{"formula": "HfO2", "sg": "Pca21", "xc": "DFT (r2SCAN)", "softest optical mode frequency at q = 0 (negative if unstable) [cm^-1]": 122.0, "mean κ_lat (T = 300 K) [W/(m K)]": 11.27, "isotopically pure lattice thermal conductivity κ_pure at 300 K, averaged over x, y and z [W/(m K)]": 11.30, "experiment": "HfO2 (phase not stated): thermal conductivity = 1.14 W/(m K) (298 to 698 K)"}